{"formula": "Si dopant in an asymmetrical Σ9 [1-10] (111)/(-1-15) tilt grain boundary of FCC Cu", "case": "A = 1.00 nm² per solute", "xc": "r2SCAN", "remark": "only its sign was checked against measurements", "Rice-Wang change in the work of separation per solute atom (negative if embrittling) (solute at its most stable site on either fracture surface) [eV]": -0.22, "change in the work of separation per area (solute at its most stable site on either fracture surface) [J/m²]": -0.04}
{"formula": "Pd substituting for Zr in amorphous Ni50Zr50", "case": "arithmetic mean over sites", "xc": "RPBE on r²SCAN geometries", "remark": "not checked against measurements; a learned potential made the glass; only 2 sites gave a value", "substitution energy (against bulk Pd and bulk Zr) [eV]": -0.54}
{"formula": "HCOO/Ru(0001) precovered with dmpd at a density of 1.3 nm⁻²", "case": "1.59 nm² cell, dmpd: 2,4-dimethylpentadienyl", "xc": "rev-vdW-DF2", "shortest bond from adsorbate O to surface Ru [Å]": 2.14, "O-C bond length within the adsorbate [Å]": 1.27, "C-H bond length within the adsorbate [Å]": 1.11}
{"formula": "gaseous WBr4F", "xc": "ωB97X-D3(BJ)", "dipole moment [D]": 0.65}
{"formula": "hydroxylated m-HfO2(-111) surface (OH coverage: 2.3 nm⁻² terminal, 2.3 nm⁻² bridging)", "case": "band of the bend of OH bonded to Hf (one mode per cell) at the reacting site before the step O-H* + SiH3(NSi2H6) → O-SiH3* + disilazane, A_cell = 1.3 nm²", "xc": "r²SCAN+rVV10", "share of the named motion in the band [%]": 79}
{"formula": "hexagonal 2H-MoS2 (P63/mmc) with Mo sites 4.17% occupied by Re (7.7×10²⁰ dopants/cm³)", "case": "bulk layered structure, periodically repeated neutral impurities, r2SCAN+rVV10 lattice of the pure host, spin-orbit coupling not included", "xc": "TASK on r²SCAN+rVV10 geometries", "remark": "the same calculation in HSE06 missed its lab check; the sampled k-points may miss some valleys", "optical effective mass of the electrons [m_e]": 0.724, "unscreened plasma energy [eV]": 1.21}
{"formula": "gas-phase protolysis TaH2(NH2)Cp2 + NH3 → TaH(NH2)2Cp2 + H2", "xc": "PBE0-D3(BJ)//ωB97X-D3(BJ)", "remark": "the same calculation in ωB97M-V missed its lab check on activation energies", "activation enthalpy at 298 K (from separated reactants, singlet path) [kJ/mol]": 116.1}
{"formula": "slab model of the monoclinic Hf0.5Zr0.5O2 (001) surface (P21/c, free-standing, 6 cation layers)", "case": "planes alternating Hf and Zr, 2×1 in-plane supercell, unpassivated, 1 Sr substituting Hf plus 1 O vacancy per 53 Å² surface cell, dopants in the second cation layer from the lower-vacuum-level face of the undoped film", "xc": "r²SCAN+rVV10", "remark": "this method missed its lab check; includes a lasting rearrangement of the host", "segregation energy from the film's middle (negative if favorable) [eV per Sr]": -0.650}
{"formula": "Ta(CH3)(NH2)Cl2* → Ta(CH3)Cl2* + NH2* on TaN(10-11) (ε phase, N-term.)", "xc": "RPBE//rev-vdW-DF2", "activation barrier from the adsorbed reactant [eV]": 0.66}
{"formula": "tetragonal MoB", "sg": "I4_1/amd", "case": "monocrystalline with (111) top facet, current flow along [1-10], zero surface specularity", "xc": "r²SCAN + a Boltzmann size-effect model", "remark": "not checked against measurements; its bulk resistivity comes from a calculation that missed its lab check", "thin-film resistivity at 295 K (5 nm thick) [μΩ cm]": 18.9, "thin-film resistivity at 295 K (10 nm thick) [μΩ cm]": 15.5, "thin-film resistivity at 295 K (20 nm thick) [μΩ cm]": 13.6}
{"formula": "initially clean Pd(111) after adsorption of 11.4 Cl atoms per nm²", "case": "removal of one surface atom as Pd(g), A = 0.79 nm² per surface cell", "xc": "rev-vdW-DF2//r²SCAN+rVV10", "remark": "not checked against measurements; a rebuilt layer, which a real surface needn't reach; an upper bound; its electronic state is in doubt; r2SCAN+rVV10's magnetism here may be an artefact", "removal energy (at the easiest site found, with any ligands taken from the surface) [eV]": 4.22}
{"formula": "a shorted capacitor of wurtzite Al0.67Sc0.33N (0001) between Mo(110) electrodes", "case": "8 cation planes thick, ordered alloy with zigzag chains of the rarer cation, bcc Mo strained to fit the film, abrupt single-domain model, with Ta in place of the metal of the electrode's first plane at its top interface, polarized toward the top interface", "xc": "TASK on r²SCAN+rVV10 geometries", "remark": "the same calculation in HSE06 missed its lab check", "electron barrier (interface that the polarization points away from) [eV]": 1.39, "electron barrier (interface that the polarization points toward) [eV]": 1.85, "hole barrier (interface that the polarization points away from) [eV]": 2.60, "hole barrier (interface that the polarization points toward) [eV]": 2.14}
{"formula": "Si(110) with an on-top H monolayer (one per top Si) in which F replaces H at an areal density of 4.8 nm⁻²", "case": "recoil ejection of SiF from the surface, SiF with 3 Si-Si bonds to the surface given 9.502 eV of translational energy straight out along the normal, its Si starting 1.29 Å under the highest atom, single run in a 1.25 nm² cell at 0 K", "xc": "r²SCAN molecular dynamics", "force pulling the SiF back (at 8.55 fs) [eV/Å]": 3.12, "force pulling the SiF back (at 17.49 fs) [eV/Å]": 4.02, "force pulling the SiF back (at 27.99 fs) [eV/Å]": 4.04, "force pulling the SiF back (at 41.49 fs) [eV/Å]": 2.67, "force pulling the SiF back (at 56.49 fs) [eV/Å]": 1.81, "force pulling the SiF back (at 75.99 fs) [eV/Å]": 1.14}
{"formula": "β-Si3N4(0001) with 6.0 NH2 and 6.0 NH per nm²", "case": "reaction Ga-N-H* + Ti(NMe2)4 → Ga-N-Ti(NMe2)3* + HNMe2 (next cycle's ligand exchange; following N-H* + GaMe3 → N-GaMe2* + CH4 and then N-GaMe2* + NH3 → N-GaMe(NH2)* + CH4 and then N-GaMe(NH2)* + NH3 → N-Ga(NH2)2* + CH4; the grafted Ga is bonded to one N and one NH2 of the surface), 1.50 nm² cell", "xc": "rev-vdW-DF2//r²SCAN+rVV10", "remark": "r2SCAN+rVV10 missed its lab check on barriers", "activation barrier (from the adsorbed state) [eV]": 0.76, "transition-state energy (relative to the separated reactants) [eV]": 0.03, "reverse barrier (from the adsorbed products) [eV]": 0.50, "overall barrier (largest rise from any state to a later one, desorption included) [eV]": 0.76}
{"formula": "hexagonal Hf", "sg": "P6_3/mmc", "case": "vanadium substitutional", "xc": "r2SCAN", "magnetic moment of V [μB]": 2.25, "relaxation volume [Å³]": -5.9, "shortest V-Hf distance [Å]": 2.99}
{"formula": "gas-phase reaction WCl2F3 + HF → WClF4 + HCl", "xc": "transition-state theory with Eckart tunneling on PW6B95-D3(BJ)//ωB97X-D3(BJ)", "remark": "the same calculation in ωB97M-V missed its lab check on rates; overstated, as the saddle lies below the reactants; strong spin-orbit coupling is left out", "log10 of the rate constant in cm³ molecule⁻¹ s⁻¹ (100 °C, high-pressure limit)": -12.1, "log10 of the rate constant in cm³ molecule⁻¹ s⁻¹ (200 °C, high-pressure limit)": -12.4, "log10 of the rate constant in cm³ molecule⁻¹ s⁻¹ (300 °C, high-pressure limit)": -12.6, "log10 of the rate constant in cm³ molecule⁻¹ s⁻¹ (400 °C, high-pressure limit)": -12.7}
{"formula": "hexagonal La2O3", "sg": "P-3m1", "case": "Mn on La's site, charge +1, spin 3/2, about Cs symmetry, nucleus: La with 7 O at 2.37 to 2.70 Å, 3.91 Å from the atom with the most spin, mean of 2 alike", "xc": "PBEsol on HSE06 geometries", "remark": "this charge is never the stable one", "net spin on the atom (in its Voronoi cell) [electrons]": 0.006}
{"formula": "amorphous In-Ga-Zn-O (In:Ga:Zn = 2:1:3)", "case": "Zn atom (bonded to 4 O; 3.24 Å from the defect) at interstitial H (charge -1; as a hydroxyl; nearest metals Zn at 2.4 Å, Ga at 2.4 Å, Zn at 2.4 Å, Zn at 2.7 Å and Ga at 3.1 Å)", "xc": "HSE06 on r²SCAN geometries", "remark": "such values missed their lab check; a learned potential made the glass; it may ionize in a larger cell; metals trap two of the electrons, and in HSE06 such forms are almost never as stable as charge +1; the sign means little, as η is near 1", "quadrupole coupling C_Q of ⁶⁷Zn [MHz]": -17.8}
{"formula": "hydroxylated α-Al2O3 (0001) with a bridging OH density of 15.3 nm⁻²", "case": "reaction O-H* + (O)2Ta(NMe2)3* → (O)3Ta(NMe2)2* + HNMe2 (later ligand exchange; following O-H* + Ta(NMe2)5 → O-Ta(NMe2)4* + HNMe2 and then O-H* + O-Ta(NMe2)4* → (O)2Ta(NMe2)3* + HNMe2; the grafted Ta is bonded to two O and one OH of the surface), lateral cell size 1.37 nm²", "xc": "r²SCAN+rVV10", "remark": "not checked against measurements", "reaction energy (to the separated products) [eV]": 2.08, "reaction energy (to the separated products, at the best site found) [eV]": -0.11, "reaction energy (to the adsorbed products, before desorption) [eV]": 0.40, "desorption energy of the gaseous product [eV]": 1.68}
{"formula": "indium gallium oxide (amorphous, 1 In per 1 Ga)", "case": "Ga atom (neighbours O at 1.82, 1.83, 1.88 and 1.90 Å; nearest metal Ga at 2.84 Å; 2.56 Å from the defect) at interstitial H (charge +1; as a hydroxyl; nearest metals Ga at 2.4 Å, Ga at 2.5 Å, Ga at 2.5 Å, Ga at 2.6 Å and In at 3.2 Å)", "xc": "r2SCAN", "remark": "not checked against measurements; a learned potential made the glass; without the cell's charged background, about 0.2 eV higher per unit of positive charge; with the core hole its sign may differ", "initial-state Ga 1s binding-energy shift (relative to its element's mean in the defect-free film) [eV]": 0.18, "initial-state Ga 1s binding-energy shift (relative to the same atom without the defect) [eV]": 0.24}
{"formula": "ZnO", "case": "vacancy–Cu complex (V_O–Cu_Zn), total spin moment of 1 μB in the 0 charge state and 0 μB in the -1 charge state", "xc": "r2SCAN", "remark": "one charge is never the lowest (negative U)", "mass-weighted displacement ΔQ between the charge states (0/-1) [amu^½ Å]": 2.83, "largest displacement of an atom between the charge states (0/-1) [Å]": 0.23}
{"formula": "Pt at the Cu(111)/TaN(0001) coincidence interface with N-terminated WC-type TaN", "case": "one impurity atom per 0.66 nm², near-coincidence match of 4:3 surface cells, in-plane rotation 30°, misfit accommodated by straining TaN -0.6% and -0.6%", "xc": "r2SCAN", "remark": "not checked against measurements; an idealized interface, with no sites tried inside the TaN; the fracture surfaces are metastable; the host has moments that may be an artifact", "free-surface segregation energy from a substitutional site in bulk Cu (negative if bound) (solute on the Cu fracture surface) [eV]": -0.16}
{"formula": "orthorhombic (Pca2_1) ZrO2(001) ferroelectric capacitor with Mo(110) electrodes at zero bias", "case": "thickness 8 cation planes, bcc Mo matched in-plane to the film, ideal abrupt single-domain model, P measured from the cubic fluorite reference, per outermost cation at the top interface 1/2 O taken out and 1/2 N put in, P directed at the top interface", "xc": "RPBE on r²SCAN+rVV10 geometries", "remark": "not checked against measurements", "shift of the top interface's electron barrier from the stoichiometric interface's [eV]": -0.68}
{"formula": "vapor-phase protolysis WOF4 + (CH3)3CNH2 -> WO((CH3)3CNH)F3 + HF", "xc": "ωB97X-D3(BJ)", "W-N distance (new bond in the first product) [Å]": 1.90, "W-N Mayer bond order (new bond in the first product)": 1.30, "Hirshfeld charge on the W in the first product [e]": 0.86, "H-F distance (new bond in the second product) [Å]": 0.93, "H-F Mayer bond order (new bond in the second product)": 0.97}